Simulation summary

Within r2SCAN ΔSCF on r2SCAN+rVV10 geometries, a Cl atom (in a molecule with no bond to the surface; bonded to Si; accepting an H bond from O; one of 3 alike) of intact adsorbed Si(nPr)Cl3 on amorphous SiO2 with 4.1 OH per nm² (coverage 0.69 per nm²) (remark: not checked against measurements; one small patch, and a learned potential made the glass; the surface is metastable, as it has a lower form) is found to have a core-level Cl 2p3/2 binding-energy shift (relative to Cl bonded to Si in gaseous Si(nPr)Cl3) of -0.24 eV, an initial-state part of the Cl 2p3/2 shift (relative to Cl bonded to Si in gaseous Si(nPr)Cl3) of 0.44 eV and a final-state (screening) part of the Cl 2p3/2 shift (relative to Cl bonded to Si in gaseous Si(nPr)Cl3) of -0.68 eV.
the gas-phase EI fragmentation pathway AlHBr2 + e⁻ → AlHBr + Br⁺ + 2e⁻ was studied in r2SCAN-D4//ωB97X-D3(BJ) (remark: not checked against measurements), where its reaction threshold energy from thermochemistry at 0 K equals 16.07 eV.
Within r2SCAN, an In atom (bonded to 5 O; 3.90 Å from the defect) at an O vacancy holding one H (charge -1; as H on metal; the missing O was bonded to 2 In, 1 Ga and 1 Zn; nearest metals In at 1.3 Å, In at 2.1 Å, Ga at 2.3 Å, Zn at 2.7 Å and Ga at 3.4 Å) in amorphous InGaZnO4 (cooled at 3 K/ps) (remark: not checked against measurements; a learned potential made the glass; metals trap two of the electrons, and in HSE06 such forms are almost never as stable as charge +1; without the cell's charged background, about 0.2 eV higher per unit of positive charge; with the core hole its sign may differ) is found to have an In 1s XPS binding energy shift (initial-state approximation) referenced to the mean of all In sites in the defect-free film of 0.12 eV and an initial-state In 1s core-level binding energy shift relative to the same atom in the defect-free structure of -0.04 eV.
Within r2SCAN, C_O-N_O in alpha-Al2O3 (charge +3, C1 symmetry, local vibrational mode: the highest of 2, shared by the defect's C and N) is found to have a fraction of the mode's kinetic energy localized on the defect's C atom of 0.54, a fraction of the mode's kinetic energy localized on the defect's N atom of 0.45 and a vibration angle of the defect's C atom with respect to the c-axis of 52 deg.
Within r2SCAN+rVV10, a Cl atom (bonded to Si) of intact adsorbed SiCl2 on clean Ru(0001) (coverage 0.99 per nm²) (remark: at best metastable, as a reacted form is lower) is found to have a Cl–Si bond length of 2.06 Å and a z coordinate relative to the highest non-hydrogen atom of the slab without adsorbate of 3.7 Å.
Within HSE06 ΔSCF on r2SCAN geometries, C_i-F_i in diamond cubic Si (charge -1, atom: Si with 1 F at 1.67 Å, 1 C at 1.76 Å and 2 Si at 2.31 to 2.32 Å, 1.7 Å from the defect) (remark: such values missed their lab check; one k-point can split like atoms by about 0.3 eV; the frozen core may make Si's shifts 10 to 20% too large) is found to have a Si 2p core-level binding energy shift from the defect-free crystal of 0.22 eV.
the reaction ScCp2Cl(g) + 4 AlH3(N(CH3)3)(g) → Al3Sc(s) + AlCl(g) + 2 CpH(g) + 4 N(CH3)3(g) + 5 H2(g) was studied in rev-vdW-DF2 (remark: this method missed its lab check, putting depositions too far uphill), where its electronic reaction energy ΔE_r equals 2.90 eV, its ΔG at 200 °C with each gas at 1 bar equals -1.51 eV, its ΔG at 300 °C with each gas at 1 bar equals -2.38 eV and its ΔG at 400 °C with each gas at 1 bar equals -3.26 eV.
Within B2GP-PLYP-D3(BJ)//ωB97X-D3(BJ), gaseous TiCl3(OSiH3) (name: trichloro(siloxo)titanium) (remark: not checked against measurements; the ion is at best metastable) is found to have an adiabatic ionization potential of 10.79 eV.